First-principles data

formula & space group & case & method & result \\
\hline
tetragonal hafnium silicon telluride & #139 & - & r²SCAN+D4 & shear modulus 38 GPa; Young's modulus 90 GPa \\
Na3Fe3Te2O12 & Ia-3d & - & r²SCAN+rVV10 & calculated band gap 2.20 eV \\
rhombohedral titanium aluminum nitride Ti3Al2N2(0001) & #166 & - & r²SCAN+rVV10 & work function 4.15 eV \\
trigonal Ga5As3Te3 & #157 & neutral Ga monovacancy (V_Ga), Ga-rich chemical potentials & r²SCAN & formation energy 2.45 eV \\